First-principles data

reduced-density amorphous InGaZnO₄ (ρ = 5.24 g cm⁻³), O atom (bonded to 2 Ga and 1 Zn at 1.87 to 2.07 Å), pristine, quenched model 5 by r²SCAN (remark: such values missed their lab check; a learned potential made the glass) → C_Q(¹⁷O) 4.83 MHz, EFG tensor asymmetry 0.74